Simulation summary

rhombohedral Zr4O [R-3] / PBEsol / calculated density 6.84 g/cm^3 / energy relative to the most stable decomposition products 0 meV atom⁻¹ / total DOS at the Fermi energy 0.43 per eV per atom
tetragonal BiInO4 [I4_1md] / r2SCAN / rigidity modulus 60 GPa / E-modulus 159 GPa
ScNiCu [Imma] / r2SCAN / rigidity modulus 61 GPa / E-modulus 160 GPa
hexagonal Sc10Ge3Te3 [P-62m] / r2SCAN+rVV10 / compression modulus 84 GPa
PrBi2O4Cl [P4/mmm] / HSE06 (remark: 4f levels left out) / theoretical VBM–CBM gap 2.18 eV
Y6Bi17PdO36 [P1] / HSE06 / theoretical minimum direct energy gap 1.86 eV
Zr6CoAs2 [P-62m] / r2SCAN / compression modulus 131 GPa
monoclinic Au3In20MoSe32 [Cm] / r2SCAN+rVV10 / cell volume per atom 27.9 Å³ per atom
tetragonal Fe3Ni4Al [I4/mmm] / r2SCAN / rigidity modulus 85 GPa / E-modulus 220 GPa
tetragonal Ni4Al [I4/m] / r2SCAN+rVV10 / formation energy per atom -0.29 eV per atom
orthorhombic InSbS3 [Cmc2_1] / a fit to the RPA's screening (on r2SCAN's bands) / range-separation parameter μ 1.24 Å⁻¹
LuIrGe [Pnma] / r2SCAN / theoretical VBM–CBM gap 0.00 eV
orthorhombic Sr2Cu3Ge5 [Ibam] / RPBE / RPBE-calculated adsorption energy E_ads for HCOO -1.62 eV / E_ads(COOH) − E_ads(HCOO) (RPBE) 0.838 eV
monoclinic ordered Hg0.5Cd0.5O [C2/m], (11-1) slab / HSE06, as a correction to r2SCAN+rVV10 / ionization energy (HSE06) 5.95 eV / hybrid-functional (HSE06) electron affinity at the most stable facet 3.99 eV
monoclinic La2Ti3O9 [C2/m], (31-1) slab / r2SCAN / surface formation energy 1.11 J/m2
tetragonal Ta3Ge2 [P4/mbm] / r2SCAN / compression modulus 204 GPa